With r²SCAN+rVV10, we obtain for La- and W-codoped o-HfO$_2$ (Pca2₁), La at 6.25% and W at 3.12% of the cation sublattice (fully relaxed, single Hf$_{29}$La$_2$WO$_{64}$ SQS) (remark: not checked against measurements) a Hill bulk modulus, B$_H$ of 208 GPa and a Hill shear modulus, G$_H$ of 108 GPa.
Calculations on tetragonal (P42/nmc) HfO$_2$ co-doped with 3.12 at.% La and 3.12 at.% P (cation basis) (fully relaxed, single Hf$_{30}$LaPO$_{64}$ SQS) with r²SCAN+rVV10 (remark: not checked against measurements; the tetragonal cell is distorted, and is tetragonal only on average) yield a Hill bulk modulus, B$_H$ of 186 GPa and a Hill shear modulus, G$_H$ of 47 GPa.